DFT results

Within r2SCAN + T-matrix and Boltzmann transport, a Fe<sub>Zn</sub> center in zincite (ZnO) (charge state +1, 5 unpaired electrons, free-carrier scattering neglected, defect concentration 1 × 10²⁰ cm⁻³, directionally averaged) (remark: this method missed its lab check on dopants that give free carriers; the defect's scattering is probably a little low; leaves out scattering by the defect's spin or reorientation) is found to have a lattice thermal conductivity at 300 K (with only the defect's force-constant change) of 45.0 W/(m K).

Within r2SCAN+rVV10, the reaction O-Sn(NMe2)3* + H → O-Sn(NMe2)2(NMeCH2)* + H2 (hydrogen abstraction by a radical; following O-H* + Sn(NMe2)4 → O-Sn(NMe2)3* + HNMe2; the grafted Sn is bonded to one O of the surface) on α-cristobalite SiO2(101) with 4.9 single silanols per nm² (1.63 nm² cell) is found to have a zero-point correction to the adsorption energy before reaction of 0.00 eV and a zero-point correction to the reaction energy (from the separated reactants to the separated products) of -0.10 eV.

wurtzite GaN in which Zn replaces 6.25% of the cations and 2.08% of the N sites are left vacant for charge compensation (single-domain, fully relaxed Ga<sub>45</sub>Zn<sub>3</sub>N<sub>47</sub> supercell, one special quasi-random structure) was studied in DFT-PBEsol (remark: not checked against measurements), where its piezoelectric constant e33 equals 0.78 C/m², its piezoelectric constant e31 equals -0.41 C/m², its piezoelectric constant e15 equals -0.29 C/m² and its piezoelectric constant e31,f of a clamped film equals -0.60 C/m².

Within transition-state theory with Eckart tunneling on ωB97M-V//ωB97X-D3(BJ), the gas-phase silylation Al(CH3CH(CH3)O)(CH3)2 + SiH4 → Al(SiH3)(CH3)2 + CH3CH(CH3)OH (remark: not checked against measurements) is found to have a log10 of the reaction probability per collision (100 °C, high-pressure limit) of -22.3, a log10 of the reaction probability per collision (200 °C, high-pressure limit) of -18.5, a log10 of the reaction probability per collision (300 °C, high-pressure limit) of -16.0 and a log10 of the reaction probability per collision (400 °C, high-pressure limit) of -14.2.

Within RPBE//rev-vdW-DF2, the (CH3)2NNH2/Ni(111) adsorption system (remark: the same calculation in rev-vdW-DF2 missed its lab check) is found to have an adsorption energy (negative if bound) of -0.17 eV and a formation energy (against CH4(g), NH3(g) and H2(g)) of 3.74 eV.

the surface reaction SiI<sub>2</sub>CH<sub>2</sub>CHCH<sub>2</sub>(a) → CH<sub>2</sub>CHCH<sub>2</sub>(a) + SiI<sub>2</sub>(a) on Si-terminated MnP-structured RhSi(011) (axes b < a < c) was studied in harmonic transition-state theory on optB88-vdW//rev-vdW-DF2 (remark: the same calculation in rev-vdW-DF2 missed its lab check on barriers; the barrier may be far too high, as the path may not begin at the reactant's lowest pose), where its log10 of the forward rate constant in s⁻¹ (200 °C) equals 7.9, its log10 of the forward rate constant in s⁻¹ (300 °C) equals 9.0, its log10 of the forward rate constant in s⁻¹ (400 °C) equals 9.8 and its log10 of the backward rate constant in s⁻¹ (300 °C, per site at unit coverages) equals 6.7.

Within DD-r2SCAN, a Cr<sub>In</sub> center in bixbyite In<sub>2</sub>O<sub>3</sub> (6-fold O-coordinated In site, mean distance 2.18 Å, total magnetic moment 2 μB for q = +1 and 3 μB for q = 0, metastable configuration for q = +1) (remark: such values missed their lab check) is found to have a vertical emission energy if radiative (electron capture at charge +1) of 1.36 eV and a vertical photoionization energy (electron release from charge 0) of 3.25 eV.

the reaction CH3N* → CH2N* + H* on Si-terminated ZrSi2(021) (axes c < a < b) was studied in rev-vdW-DF2, where its C-H distance in the transition state (breaking bond) equals 1.63 Å, its magnitude of the transition state's imaginary frequency (rigid slab) equals 914 cm-1, its net Bader charge on the adsorbate in the transition state equals -1.51 e and its zero-point correction to the forward barrier equals -0.17 eV.

Within optB88-vdW//rev-vdW-DF2, OCFO adsorbed on the Cu(111) surface (remark: the same calculation in rev-vdW-DF2 missed its lab check) is found to have a formation energy (against H2O(g), CH4(g), HF(g) and H2(g)) of 1.62 eV.

Within B3LYP-D4/C-PCM with no outer waters, aqueous [V(OH)(H2O)5]⁺ (octahedral, quartet) is found to have a O-H bond length of the most positive H of 0.971 Å, a zero-point energy of 350.3 kJ/mol and a coordination number of V of 6.

The reaction [C6H15O3Si]* + HfCp(NMe2)3 → NMe2* + [C6H15O3Si]Hf(C5H5)(NMe2)2* (HfCp(NMe2)3 = (cyclopentadienyl)tris(dimethylamido)hafnium) at a full inhibitor layer of trimethoxy(propyl)silane (bound by Si(nPr)(OMe)3 → SiC6H15O3* + ½ H2; 1.9 per nm²) on bare (0001) face of ruthenium (1.57 nm² of surface per supercell) was studied in optB88-vdW//r2SCAN+rVV10 (remark: not checked against measurements; an unconfirmed saddle), where its transition-state energy (relative to the separated reactants) equals 1.68 eV and its activation barrier (from the adsorbed state) equals 2.66 eV.

A surface Co atom (bonded to 9 Co, and to Si and Cl of the adsorbate; 0.2 Å above the adsorbate-free surface's top heavy atom) beside reacted SiCl4 (split into Cl2Si (on Co) and 2 × Cl (on Co)) on adsorbate-free Co (0001) facet (surface concentration Γ = 1.19 nm⁻²) was studied in RPBE ΔSCF on r2SCAN+rVV10 geometries (remark: its lab check passed, but had no case like this; its calibration, in a metal, may not carry over; other products may be lower; about the mean of a spin-split line), where its core-level Co 2p3/2 binding energy (from the Fermi level, calibrated to one measured line) equals 778.12 eV.